Simulation summary

PBEsol on HSE06 geometries run on alpha-Al2O3, F incorporated on the O sublattice next to F incorporated on the O sublattice, charge +1, spin 1/2, about C2 symmetry, nucleus: F with 2 Al at 1.80 to 1.86 Å, part of the defect, 2.38 Å from the atom with the most spin, mean of 2 alike (remark: this charge is never the stable one; in a test radical the isotropic part was over 25% off the all-electron value) finished: isotropic ¹⁹F hyperfine coupling a = 1399 MHz, axial ¹⁹F hyperfine coupling b (A∥ = a + 2b) = 96.1 MHz
PBEsol on HSE06 geometries run on zircon-type HfSiO4, interstitial H atom next to F incorporated on the O sublattice, charge +1, spin 1/2, about C1 symmetry, nucleus: F with 1 Si at 1.70 Å and 2 Hf at 2.28 to 2.60 Å, part of the defect, 2.01 Å from the atom with the most spin (remark: this charge is never the stable one; in a test radical the isotropic part was over 25% off the all-electron value) finished: isotropic ¹⁹F hyperfine coupling a = 406 MHz, axial ¹⁹F hyperfine coupling b (A∥ = a + 2b) = 119 MHz
PBEsol on HSE06 geometries run on ZrSiO4 [I41/amd], F on O's site next to N on O's site, charge -1, spin 1/2, about Cs symmetry, nucleus: F with 1 Si at 1.67 Å and 2 Zr at 2.26 to 2.57 Å, part of the defect, 2.26 Å from the atom with the most spin (remark: this charge is never the stable one; in a test radical the isotropic part was over 25% off the all-electron value) finished: isotropic ¹⁹F hyperfine coupling a = -12.4 MHz, axial ¹⁹F hyperfine coupling b (A∥ = a + 2b) = 12.4 MHz
HSE06 run on baddeleyite-type HfO2, interstitial F atom next to S incorporated on the O sublattice, charge 0, spin 1/2, on the O site with 3 Hf at a mean 2.08 Å, about C1 symmetry, nucleus: F with 3 Hf at 2.24 to 2.52 Å, 4 O at 2.38 to 2.55 Å and 1 S at 2.54 Å, part of the defect, 2.54 Å from the atom with the most spin (remark: this charge is never the stable one; in a test radical the isotropic part was over 25% off the all-electron value) finished: isotropic ¹⁹F hyperfine coupling a = 25.9 MHz, axial ¹⁹F hyperfine coupling b (A∥ = a + 2b) = 23.9 MHz
r2SCAN on HSE06 geometries run on 4H-SiC [P6_3mc], interstitial F atom next to B incorporated on the Si sublattice, 4H polytype, charge -1, spin 1/2, on the quasi-cubic site of Si, about C1 symmetry, nucleus: F with 1 B at 1.39 Å, part of the defect, 1.9 Å from the atom with the most spin (remark: this charge is never the stable one; in a test radical the isotropic part was over 25% off the all-electron value) finished: isotropic ¹⁹F hyperfine coupling a = 1238 MHz, axial ¹⁹F hyperfine coupling b (A∥ = a + 2b) = 123 MHz
HSE06 run on B1 MgO, Ti incorporated on the Mg sublattice next to F incorporated on the O sublattice, charge +1, spin 1, about C4v symmetry, nucleus: F with 5 Mg at 2.10 to 2.22 Å and 1 Ti at 2.24 Å, part of the defect, 2.24 Å from the atom with the most spin (remark: in a test radical the isotropic part was over 25% off the all-electron value) finished: isotropic ¹⁹F hyperfine coupling a = 2.71 MHz, axial ¹⁹F hyperfine coupling b (A∥ = a + 2b) = -9.48 MHz
r2SCAN on HSE06 geometries run on m-ZrO2, interstitial F atom next to Cl incorporated on the O sublattice, charge -1, spin 1/2, on the O site with 3 Zr at a mean 2.09 Å, about C1 symmetry, nucleus: F with 3 Zr at 2.14 to 2.56 Å and 1 O at 2.29 Å, part of the defect, 3.37 Å from the atom with the most spin (remark: in a test radical the isotropic part was over 25% off the all-electron value) finished: isotropic ¹⁹F hyperfine coupling a = 18.2 MHz, axial ¹⁹F hyperfine coupling b (A∥ = a + 2b) = 5.89 MHz
DD-PBE0 on HSE06 geometries run on bixbyite In2O3 [Ia-3], Hf on In's site next to interstitial F, charge +1, spin 1/2, on the In site with 6 O at a mean 2.19 Å, about C1 symmetry, nucleus: F with 1 Hf at 2.07 Å, 1 In at 2.17 Å and 1 O at 2.23 Å, part of the defect, 2.23 Å from the atom with the most spin (remark: a lower, rearranged state exists) finished: isotropic ¹⁹F hyperfine coupling a = 148 MHz, axial ¹⁹F hyperfine coupling b (A∥ = a + 2b) = 146 MHz, net spin on the atom (in its Voronoi cell) = 0.070 electrons
HSE06 run on InGaZnO4 [P2/m], interstitial F atom next to W incorporated on the In sublattice, Ga and Zn ordered in rows, charge +1, spin 1/2, on the In site with 6 O at a mean 2.19 Å, about Cs symmetry, nucleus: F with 2 In at 2.19 Å, 3 O at 2.21 to 2.46 Å and 1 Ga at 2.33 Å, part of the defect, 3.52 Å from the atom with the most spin (remark: sensitive to the k-mesh; rough, as it's sensitive to the k-mesh; in a test radical the isotropic part was over 25% off the all-electron value) finished: isotropic ¹⁹F hyperfine coupling a = -5.14 MHz, axial ¹⁹F hyperfine coupling b (A∥ = a + 2b) = -2.61 MHz
r2SCAN on HSE06 geometries run on C-type Y2O3, F incorporated on the O sublattice next to Ca incorporated on the Y sublattice, charge +1, spin 1/2, on the Y site with 6 O at a mean 2.28 Å, about C1 symmetry, nucleus: F with 3 Y at 2.34 to 2.47 Å and 1 Ca at 2.43 Å, part of the defect, 3.65 Å from the atom with the most spin (remark: in a test radical the isotropic part was over 25% off the all-electron value) finished: isotropic ¹⁹F hyperfine coupling a = -0.79 MHz, axial ¹⁹F hyperfine coupling b (A∥ = a + 2b) = 0.83 MHz
PBEsol on HSE06 geometries run on diamond cubic Si [Fd-3m], Se on Si's site next to interstitial F, charge 0, spin 1/2, about Cs symmetry, nucleus: F with 1 Si at 1.62 Å, part of the defect, 3.13 Å from the atom with the most spin (remark: probably depends on the cell's size; sensitive to the k-mesh; in a test radical the isotropic part was over 25% off the all-electron value) finished: isotropic ¹⁹F hyperfine coupling a = 20.7 MHz, axial ¹⁹F hyperfine coupling b (A∥ = a + 2b) = 4.91 MHz